Calculated properties

formula  system  theory  remark  result
Si3N4(0001) (β phase, NH2: 6.0 nm⁻², NH: 6.0 nm⁻²)  C atom (in a molecule with no bond to the surface; bonded to H and 2 C) of intact adsorbed 2,2,6,6-tetramethyl-3,5-heptanedione (enol), coverage 0.67 per nm²  r2SCAN+rVV10  -  C-H bond distance 1.08 angstrom; length of the shortest carbon–carbon bond 1.38 angstrom; longest C–C bond 1.43 angstrom; height relative to the topmost heavy atom of the surface before adsorption 3.4 angstrom
α-cristobalite SiO2(101) surface with 4.9 single silanol groups per nm²  C atom (in C4H12NO3Si; bonded to 3 H and C; C-C 1.51 Å) of the adsorbed product of the step O-SiH2(NEt2)* + O3 → O-SiH2(NEtCHMe-OOOH)* (earlier: SiH2(NEt2)2 binds at O-H and loses NEt2 as HNEt2), coverage 0.61 per nm²  r2SCAN+rVV10  the product may have lower forms  C-H bond distance 1.09 angstrom; height relative to the topmost heavy atom of the surface before adsorption 4.1 angstrom
clean (-111) face of HfO2 in the monoclinic phase  C atom (bonded to H and 2 C; one of 2 alike) of intact adsorbed thiophene, coverage 0.76 per nm²  r2SCAN+rVV10  -  C-H bond distance 1.08 angstrom; length of the shortest carbon–carbon bond 1.36 angstrom; longest C–C bond 1.43 angstrom; height relative to the topmost heavy atom of the surface before adsorption 2.2 angstrom